Task: estimate the BEEF-vdW result for a (11-20)-oriented O3-type sodium titanium disulfide surface (13.9 Å thick) (remark: doubtful: it includes the strain energy of another functional's geometry).
Answer: surface energy σ 0.56 J m-2

Task: estimate the PET-OMAD-S+D3(BJ) (machine-learned potential) result for a (010)-oriented monoclinic RhSnTe surface (P21/c) (9.9 Å thick).
Answer: surface energy σ 1.61 J m-2

Q: What does PBEsol give for a (11-20)-oriented trigonal LiTl2GaF6 surface (P-3m1) (5.9 Å thick)?
A: The surface energy σ is 0.08 J m-2.

Q: What does rVV10 give for a (101)-oriented tetragonal V2Ir3Zn surface (P4/mmm) (10.7 Å thick) (remark: doubtful: it includes the strain energy of another functional's geometry)?
A: The surface energy σ is 2.66 J m-2.

Task: estimate the PET-MAD-S 1.6 (machine-learned potential) result for a (010)-oriented monoclinic LuH2O2Cl surface (P21/m) (5.2 Å thick).
Answer: surface energy σ 0.65 J m-2

Q: What does HSE12s give for a (101)-oriented tetragonal Ca2Mg3La surface (P4/mmm) (11.1 Å thick) (remark: doubtful: it includes the strain energy of another functional's geometry)?
A: The surface energy σ is 0.74 J m-2.

Task: estimate the r2SCAN result for a (100)-oriented tetragonal MoPd7 surface (I4/mmm) (5.8 Å thick).
Answer: surface energy σ 1.95 J m-2

Q: What does HISS give for a (100)-oriented tetragonal YRh2Ga2 surface (P4/nmm) (8.4 Å thick) (remark: doubtful: it includes the strain energy of another functional's geometry)?
A: The surface energy σ is 1.54 J m-2.

Q: What does PET-OMat-S (machine-learned potential) give for a (311)-oriented L12 FePd3 surface (3.5 Å thick)?
A: The surface energy σ is 1.68 J m-2.

Q: What does HSE06 give for the (11-20) surface of Mg4PtPdGe2 (P-6m2) (8.8 Å film) (remark: doubtful: it includes the strain energy of another functional's geometry)?
A: The surface energy σ is 0.94 J m-2.

Task: estimate the PET-OMat-S (machine-learned potential) result for a (100)-oriented tetragonal ScRuPtSn surface (I-4m2) (6.4 Å thick).
Answer: surface energy σ 1.41 J m-2

Task: estimate the r2SCAN result for the (010) surface of NbPtSi (Pnma) (9.5 Å film).
Answer: surface energy σ 2.44 J m-2

Task: estimate the PET-OMat-S (machine-learned potential) result for a (001)-oriented orthorhombic BaAg2GeS4 surface (I222) (8.0 Å thick).
Answer: surface energy σ 0.23 J m-2

Q: What does r²SCAN+rVV10 give for a (11-20)-oriented rhombohedral Co3Cu4 surface (R3m) (6.2 Å thick) (remark: doubtful: it includes the strain energy of another functional's geometry)?
A: The surface energy σ is 2.42 J m-2.

Q: What does HSE06 give for a (100)-oriented monoclinic Pd3Cu7 surface (C2/m) (19.3 Å thick) (remark: doubtful: it includes the strain energy of another functional's geometry)?
A: The surface energy σ is 1.50 J m-2.

Q: What does r²SCAN+D3(BJ) give for the (110) surface of NaAuC2 (P4/mmm) (7.9 Å film)?
A: The surface energy σ is 0.33 J m-2.

Task: estimate the HSE06 result for a (11-20)-oriented hexagonal TaMoN2 surface (P-6m2) (5.7 Å thick) (remark: doubtful: it includes the strain energy of another functional's geometry).
Answer: surface energy σ 2.56 J m-2

Task: estimate the PBEsol result for a (11-20)-oriented trigonal PdNi3In6 surface (P3m1) (6.6 Å thick).
Answer: surface energy σ 1.07 J m-2

Task: estimate the HSE06 result for a (110)-oriented monoclinic Pd3Se4 surface (C2/m) (10.9 Å thick) (remark: doubtful: it includes the strain energy of another functional's geometry).
Answer: surface energy σ 0.33 J m-2

Q: What does r²SCAN+SOC give for a (001)-oriented monoclinic Zr3Au2Zn4 surface (C2/m) (7.0 Å thick) (remark: doubtful: it includes the strain energy of another functional's geometry)?
A: The surface energy σ is 1.45 J m-2.

Task: estimate the SCAN+rVV10 result for a (11-20)-oriented NiAs-type barium monoxide surface (P63/mmc) (15.0 Å thick) (remark: doubtful: it includes the strain energy of another functional's geometry).
Answer: surface energy σ 0.83 J m-2

Q: What does MACE-MPA-0 (machine-learned potential) give for the (010) surface of YPtAg (Cmcm) (4.8 Å film)?
A: The surface energy σ is 1.33 J m-2.

Q: What does r2SCAN give for a (100)-oriented tetragonal Hf5NbIn2 surface (I4/mmm) (10.8 Å thick)?
A: The surface energy σ is 1.70 J m-2.

Q: What does r2SCAN give for a (010)-oriented monoclinic PtAuAg2 surface (C2/m) (4.2 Å thick)?
A: The surface energy σ is 1.35 J m-2.